Calculated properties

* Y2ScB5 in Cmcm: DFT-PBE compression modulus 149 GPa
* CsAg2TaTe4 in P2: DFT-r2SCAN compression modulus 13 GPa
* Pb2ZrVO6 in I4mm: r2SCAN+U compression modulus 76 GPa
* EuIBr in Pnma: r2SCAN+rVV10 compression modulus 35 GPa